monoclinic In6AlGaAs4Sb4 (Pm, #6)
functional: GGA-PBE
remark: doubtful: a reported test of magnetic order or of stability may not show what is said of it
highest zone-center phonon frequency of the computed cell: 329.7 cm⁻¹

tetragonal Rb2ClBr (P4/mmm, #123)
functional: PET-OMAD-S (machine-learned potential)
highest zone-center phonon frequency of the computed cell: 102.2 cm⁻¹

tetragonal NaLiCl2 (P4/mmm, #123)
functional: PBE+D3(BJ)
highest zone-center phonon frequency of the computed cell: 260.2 cm⁻¹

CuAu-ordered AlGaAs2 (P-4m2)
functional: PBEsol+D3(BJ)
highest zone-center phonon frequency of the computed cell: 382.1 cm⁻¹
E_mix (ref. GaAs and AlAs, both F-43m): 3.761 meV/atom

In2GaAlN4 (Pm)
functional: GGA-PBEsol
highest zone-center phonon frequency of the computed cell: 681.7 cm⁻¹
E_mix (ref. Ga3AlN4 and In3AlN4, both Pm): -1.629 meV/atom

tetragonal Cd2TeS (P-4m2, #115)
functional: PBE+D3(BJ)
highest zone-center phonon frequency of the computed cell: 254.4 cm⁻¹

B1 KBr
functional: GGA-PBEsol
highest zone-center phonon frequency of the computed cell: 121.7 cm⁻¹

orthorhombic K2Se3 (Cmc21, #36)
functional: GGA-PBEsol
highest zone-center phonon frequency of the computed cell: 234.7 cm⁻¹

trigonal MgZnSe2 (P3m1, #156)
functional: GGA-PBEsol
highest zone-center phonon frequency of the computed cell: 300.7 cm⁻¹

trigonal CdHgSSe (P3m1, #156)
functional: PET-OMAD-S (machine-learned potential)
highest zone-center phonon frequency of the computed cell: 261.3 cm⁻¹

Si
functional: PET-OMAD-S (machine-learned potential)
highest zone-center phonon frequency of the computed cell: 506.0 cm⁻¹

SnCN2H5IBr2 (Pm)
functional: PET-MAD-S 1.6 (machine-learned potential)
highest zone-center phonon frequency of the computed cell: 3599 cm⁻¹

tetragonal WTeMo2O12 (I4mm, #107)
functional: GGA-PBE
highest zone-center phonon frequency of the computed cell: 1013 cm⁻¹

orthorhombic Rb2Pb2Cl3IBr2 (Pmm2, #25)
functional: MACE-MPA-0 (machine-learned potential)
highest zone-center phonon frequency of the computed cell: 230.9 cm⁻¹

orthorhombic Cs2PbGeI6 (Pmc21, #26)
functional: SevenNet-0 (machine-learned potential)
highest zone-center phonon frequency of the computed cell: 134.4 cm⁻¹

monoclinic PbCd5SeS4Te (Cm, #8)
functional: PET-OMat-S+D3(BJ) (machine-learned potential)
highest zone-center phonon frequency of the computed cell: 298.6 cm⁻¹
E_mix (ref. PbCd5Se5Te and PbCd5S5Te, both Cm): 2.175 meV/atom